Calculated properties

1. AgCuHgGeSe4 [I-4], +1% biaxial strain in the (100) plane, other dimensions held: PET-MAD-S 1.6+D3(BJ) (machine-learned potential) energy relative to the unstrained cell 1.756 meV/atom, mean in-plane stress, positive in tension 1.120 GPa
2. pyrite-type GeN2, under biaxial strain of +1% in the (001) plane: r²SCAN-L energy relative to the unstrained cell 2.363 meV/atom, mean in-plane stress, positive in tension 5.261 GPa
3. CdZnSeTe [Pmm2, orthorhombic], under biaxial strain of +2% in the (001) plane: r²SCAN energy relative to the unstrained cell 3.431 meV/atom, mean in-plane stress, positive in tension 1.019 GPa
4. Rb4HClBr2 [P2/m, monoclinic], -3% uniaxial deformation along [001]: CHGNet 0.3.0+D3(BJ) (machine-learned potential) energy relative to the unstrained cell 1.193 meV/atom, uniaxial stress, positive in tension -0.295 GPa